DFT results

[DFT (PBEsol)] ordered Ta0.5Nb0.5N (P-6m2), (11-20) slab, 5.9 Å thick: average nearest-neighbour interatomic distance = 2.099 Å, slab thickness d between the centres of the outermost atoms = 4.207 Å, closest atom–atom distance = 2.034 Å
[PBE+D3(BJ)] NbScSe2Te2 (Pmn21), nanosheet, 2 monolayers: average nearest-neighbour interatomic distance = 2.682 Å, separation of the outermost nuclei along the surface normal = 10.41 Å, average spacing between adjacent layers = 6.593 Å
[DFT (PBEsol)] CGeSi2 (R3m), (11-20) slab, 10.0 Å thick: average nearest-neighbour interatomic distance = 2.020 Å, slab thickness d between the centres of the outermost atoms = 10.22 Å, closest atom–atom distance = 1.833 Å
[DFT (PBE)] N3Sc2Y (C2/m), (010) slab, 4.9 Å thick: average nearest-neighbour interatomic distance = 2.211 Å, slab thickness d between the centres of the outermost atoms = 3.305 Å, closest atom–atom distance = 2.170 Å
[DFT (PBEsol)] Bi3SbSe16Ta4, nanosheet: average nearest-neighbour interatomic distance = 2.622 Å, separation of the outermost nuclei along the surface normal = 3.459 Å, lattice parameter a = 13.46 Å, cell length b = 14.22 Å, average distance between Sb and its 6 nearest neighbours = 2.847 Å, average distance between Bi and its 6 nearest neighbours = 2.919 Å
[DFT (PBEsol)] CNNbTi (P4/mmm), (110) slab, 6.5 Å thick: average nearest-neighbour interatomic distance = 2.102 Å, slab thickness d between the centres of the outermost atoms = 4.598 Å, closest atom–atom distance = 2.009 Å
[DFT (PBEsol)] TiSi (Cmmm), (010) surface, 12.4 Å film: average nearest-neighbour interatomic distance = 2.617 Å, slab thickness d between the centres of the outermost atoms = 10.44 Å, closest atom–atom distance = 2.616 Å
[DFT (PBE)] AuCa6Mg (C2/m), (100) slab, 17.7 Å thick: average nearest-neighbour interatomic distance = 3.052 Å, slab thickness d between the centres of the outermost atoms = 16.61 Å, closest atom–atom distance = 2.752 Å
[DFT (PBEsol)] HgN2Sn (P3m1), (11-20) slab, 5.3 Å thick: average nearest-neighbour interatomic distance = 2.044 Å, slab thickness d between the centres of the outermost atoms = 3.874 Å, closest atom–atom distance = 1.958 Å
[DFT (PBEsol)] Heusler VMn2Al (Fm-3m), (110) surface, 8.1 Å film (remark: doubtful): average nearest-neighbour interatomic distance = 2.423 Å, slab thickness d between the centres of the outermost atoms = 6.440 Å, closest atom–atom distance = 2.346 Å
[DFT (PBE)] Li2Mg (Cmcm), (100) slab, 7.3 Å thick: average nearest-neighbour interatomic distance = 2.823 Å, slab thickness d between the centres of the outermost atoms = 4.974 Å, closest atom–atom distance = 2.729 Å
[DFT (PBEsol)] rock salt CTa, (110) slab, 12.6 Å thick: average nearest-neighbour interatomic distance = 2.169 Å, slab thickness d between the centres of the outermost atoms = 11.00 Å, closest atom–atom distance = 2.084 Å
[DFT (PBE)] InN3Sc2 (P-3m1), (10-10) slab, 5.6 Å thick: average nearest-neighbour interatomic distance = 2.041 Å, slab thickness d between the centres of the outermost atoms = 4.506 Å, closest atom–atom distance = 2.015 Å
[DFT (PBE)] Ga2Al3AsSb4 (Imm2), (100) surface, 6.5 Å film: average nearest-neighbour interatomic distance = 2.630 Å, slab thickness d between the centres of the outermost atoms = 4.946 Å, closest atom–atom distance = 2.473 Å
[DFT (PBE)] Ga2AlAs3 (P3m1), (11-20) surface, 10.2 Å film: average nearest-neighbour interatomic distance = 2.474 Å, slab thickness d between the centres of the outermost atoms = 8.634 Å, closest atom–atom distance = 2.445 Å
[DFT (PBEsol)] Cd3Th, slab cut parallel to the (0001) plane, ca. 10 Å thick, outermost cadmium exchanged for silver: average nearest-neighbour interatomic distance = 2.933 Å, separation of the outermost nuclei along the surface normal = 7.162 Å, substituent–host NN distance in the slab = 2.934 Å
[DFT (PBE)] PbCl2-type CaF2, (010) slab, 3.6 Å thick: average nearest-neighbour interatomic distance = 2.255 Å, slab thickness d between the centres of the outermost atoms = 2.030 Å, closest atom–atom distance = 2.255 Å
[DFT (PBE)] CGa2S (R3m), (11-20) slab, 5.3 Å thick: average nearest-neighbour interatomic distance = 2.077 Å, slab thickness d between the centres of the outermost atoms = 3.903 Å, closest atom–atom distance = 1.946 Å
[DFT (PBEsol)] O2Sn (P3121), (0001) slab, 8.3 Å thick: average nearest-neighbour interatomic distance = 1.951 Å, slab thickness d between the centres of the outermost atoms = 6.094 Å, closest atom–atom distance = 1.916 Å
[DFT (r2SCAN)] Pb2SnSe3 (I4/mmm), (100) surface, 6.4 Å film: average nearest-neighbour interatomic distance = 2.952 Å, slab thickness d between the centres of the outermost atoms = 4.229 Å, closest atom–atom distance = 2.906 Å
[DFT (PBE)] BiO4Ta (I41/amd), (110) slab, 10.6 Å thick: average nearest-neighbour interatomic distance = 1.937 Å, slab thickness d between the centres of the outermost atoms = 9.962 Å, closest atom–atom distance = 1.843 Å
[PBE+D3(BJ)] GaSbSe2Te (R3m), nanosheet, 2 monolayers: average nearest-neighbour interatomic distance = 2.764 Å, separation of the outermost nuclei along the surface normal = 16.08 Å, average spacing between adjacent layers = 9.462 Å
[DFT (r2SCAN)] BiPb3Sb5Te12, nanosheet: average nearest-neighbour interatomic distance = 3.091 Å, separation of the outermost nuclei along the surface normal = 11.23 Å, lattice parameter a = 7.609 Å, average distance between Bi and its 6 nearest neighbours = 3.166 Å, average distance between Sb and its 6 nearest neighbours = 3.108 Å
[DFT (PBEsol)] S3Se5Sn2Zr2, nanosheet: average nearest-neighbour interatomic distance = 2.596 Å, separation of the outermost nuclei along the surface normal = 3.292 Å, lattice parameter a = 7.395 Å, cell length b = 7.522 Å, average distance between S and its 3 nearest neighbours = 2.579 Å, average distance between Se and its 3 nearest neighbours = 2.702 Å
[DFT (PBE)] MnPtSeS3, sheet: average nearest-neighbour interatomic distance = 2.384 Å, separation of the outermost nuclei along the surface normal = 2.732 Å, lattice parameter a = 3.508 Å, cell length b = 6.066 Å, average distance between S and its 3 nearest neighbours = 2.381 Å, average distance between Se and its 3 nearest neighbours = 2.499 Å
[PBE+D3(BJ)] MoSeTe (P-3m1), nanosheet, 1 monolayer: average nearest-neighbour interatomic distance = 2.600 Å, separation of the outermost nuclei along the surface normal = 3.499 Å, lattice parameter a = 3.392 Å
[DFT (PBEsol)] Hf2Pd, slab cut parallel to the (100) plane, ca. 8 Å thick, outermost palladium exchanged for gold: average nearest-neighbour interatomic distance = 2.814 Å, separation of the outermost nuclei along the surface normal = 6.369 Å, substituent–host NN distance in the slab = 2.822 Å
[DFT (r2SCAN)] Cu5Ni2 (C2/m), (100) slab, 8.2 Å thick: average nearest-neighbour interatomic distance = 2.446 Å, slab thickness d between the centres of the outermost atoms = 7.509 Å, closest atom–atom distance = 2.392 Å
[rev-vdW-DF2] GeSbScTe4 (R3m), nanosheet, 2 monolayers: average nearest-neighbour interatomic distance = 2.932 Å, separation of the outermost nuclei along the surface normal = 24.40 Å, average spacing between adjacent layers = 13.76 Å
[DFT (PBEsol)] β-AsLiSe2, (010) slab, 5.4 Å thick: average nearest-neighbour interatomic distance = 2.436 Å, slab thickness d between the centres of the outermost atoms = 3.011 Å, closest atom–atom distance = 2.344 Å
[DFT (r2SCAN)] Zr2Rh (I4/mcm), (101) surface, 10.5 Å film: average nearest-neighbour interatomic distance = 2.682 Å, slab thickness d between the centres of the outermost atoms = 9.012 Å, closest atom–atom distance = 2.594 Å
[DFT (PBEsol)] CoReSi2 (P21), (001) slab, 4.7 Å thick: average nearest-neighbour interatomic distance = 2.354 Å, slab thickness d between the centres of the outermost atoms = 3.128 Å, closest atom–atom distance = 2.285 Å